Computed values

- monoclinic ZrO₂, Nb-for-Zr substitution paired with an O vacancy defect, charge -1, spin 1, on the O site with 4 Zr at a mean 2.21 Å, about C1 symmetry, nucleus: Zr with 7 O at 2.05 to 2.29 Å, 3.43 Å from the atom with the most spin: DD-PBE0 on HSE06 geometries (remark: hardly checked against measurements for such a metal; the isotropic part is numerically unsure by about 3 MHz; the isotropic part lacks core polarization) isotropic ⁹¹Zr HFCC -4.79 MHz
- ordered Hf₀.₅Zr₀.₅O₂ [Pc], La-for-Zr substitution paired with a Ta-for-Hf substitution, polar orthorhombic phase, Hf and Zr in alternate (001) planes, charge -1, spin 1/2, about C1 symmetry, nucleus: Zr with 7 O at 2.04 to 2.26 Å, 3.45 Å from the atom with the most spin: PBEsol on HSE06 geometries (remark: hardly checked against measurements for such a metal; the isotropic part is numerically unsure by about 3 MHz; the isotropic part lacks core polarization) isotropic ⁹¹Zr HFCC -6.99 MHz